Within r2SCAN+rVV10, C10H8BrSb3O2 (P21/m) (remark: doubtful: it includes the strain energy of another functional's geometry) is found to have a heat of formation of 0.2 eV per atom.
Cu3Au-type GeMn3 was studied in r2SCAN, where its heat of formation equals -0.1 eV per atom.
Al2S5SeZn3 (R3) was studied in SevenNet-l3i5 (machine-learned potential), where its heat of formation equals -0.9 eV per atom.
Within r2SCAN, FeGe2HfMn (I-4m2) (remark: doubtful) is found to have a heat of formation of -0.3 eV per atom.
Within PBEsol, Cu5MnNi (Cm) (remark: not the ground state) is found to have a heat of formation of 0.1 eV per atom.
Within HSE06, Cu8Ni2RhRu (I4/mmm) (remark: doubtful) is found to have a heat of formation of 0.1 eV per atom.
Within LAK, CSiTa2 (P63/mmc) (remark: doubtful: it includes the strain energy of another functional's geometry) is found to have a heat of formation of -0.5 eV per atom.
IrPt12Ga3 (P4/mmm) was studied in BEEF-vdW (remark: doubtful: it includes the strain energy of another functional's geometry), where its heat of formation equals -0.2 eV per atom.
Within PBEsol+D3, C5H6N2O5 (P-1) (remark: doubtful: it includes the strain energy of another functional's geometry) is found to have a heat of formation of -0.9 eV per atom.
Within BEEF-vdW, Mo4Ru2NiAl9 (P4mm) is found to have a heat of formation of -0.2 eV per atom.
Au5Bi2CoIn2 (P3m1) was studied in MACE-MPA-0 (machine-learned potential), where its heat of formation equals 0.0 eV per atom.
Within SOGGA, CaGaPt2Si (P4/nmm) is found to have a heat of formation of -0.9 eV per atom.
CaCd12Gd3 (P-6m2) was studied in HSE06 (remark: doubtful: it includes the strain energy of another functional's geometry), where its heat of formation equals -0.3 eV per atom.
Cd2CuGaS4 (Pmn21) was studied in LDA (remark: doubtful: it includes the strain energy of another functional's geometry), where its heat of formation equals -0.7 eV per atom.
Zr3NbMg2C2 (P-3m1) (P3m1 order with 0% unlike pairs) was studied in r2SCAN, where its heat of formation equals -0.5 eV per atom.
GeNb2Si2TaTi3 (Imm2) was studied in r2SCAN, where its heat of formation equals -0.7 eV per atom.
MoPdTaTi (P4mm) was studied in PET-OMat-S (machine-learned potential), where its heat of formation equals -0.3 eV per atom.
C22H2F10O2Se3 (P-1) was studied in MS1 (remark: doubtful: it includes the strain energy of another functional's geometry), where its heat of formation equals -0.4 eV per atom.
In5Ni2Zr (I4/mmm) was studied in PBEsol, where its heat of formation equals -0.2 eV per atom.
Within BEEF-vdW, AlCo3Pd3Pt (C2/c) (remark: doubtful: it includes the strain energy of another functional's geometry) is found to have a heat of formation of -0.1 eV per atom.
Within r2SCAN, BaBiCuSeTe2 (Cmc21) is found to have a heat of formation of -0.9 eV per atom.
LaP2Zr (R-3m) was studied in PBEsol, where its heat of formation equals -1.5 eV per atom.
Within r2SCAN+rVV10, Ge8Pd3Pt3 (P2/m) (remark: doubtful: it includes the strain energy of another functional's geometry) is found to have a heat of formation of -0.3 eV per atom.
As measured, TiC (Fm-3m) has a formation enthalpy of -185 kJ/mol (NaCl type, 298 K). Within r2SCAN, rock-salt TiC (Fm-3m) is found to have a heat of formation of -1.0 eV per atom.
Within MACE-MPA-0 (machine-learned potential), AlCu3Nb (Cmcm) is found to have a heat of formation of -0.1 eV per atom.
Within r2SCAN+D3(BJ)-ATM, C12H12I4CuN2 (P-1) (remark: doubtful: it includes the strain energy of another functional's geometry) is found to have a heat of formation of -0.2 eV per atom.
As measured, InN (P63mc) has a formation enthalpy of -4.2 kcal/mol (298 K). rock-salt InN (Fm-3m) was studied in PBEsol, where its heat of formation equals 0.2 eV per atom.
Ba2HgPt3Sn4 (P-4m2) was studied in MS-PBEl, where its heat of formation equals -0.8 eV per atom.
AlInPt6 (P4/mmm) was studied in LDA (remark: doubtful: it includes the strain energy of another functional's geometry), where its heat of formation equals -0.5 eV per atom.
Within r2SCAN, Pb4N2Se (Cmcm) is found to have a heat of formation of 0.2 eV per atom.
Within SG4, Nb8Ru (I4/mmm) (remark: doubtful: it includes the strain energy of another functional's geometry) is found to have a heat of formation of -0.1 eV per atom.
Within HSE06, IrTi5W4 (P4/mmm) is found to have a heat of formation of -0.1 eV per atom.